crystal  symmetry  case  method  result
Au4Ag5In  -  (100)-oriented film, slab thickness of about 7 Å, indexed in the ordered cell, Ag atoms nearest the surface replaced with Li  DFT-PBEsol  mean nearest-neighbour distance 2.765 Å; thickness d from the bottommost to the topmost atom 5.727 Å; shortest interatomic distance between a substituted site and the remainder of the film 2.779 Å
CuGaAl  P4/nmm  (100) surface, 22.4 Å film  DFT-r2SCAN  mean nearest-neighbour distance 2.474 Å; film thickness (nucleus to nucleus) 20.41 Å; minimum interatomic distance 2.466 Å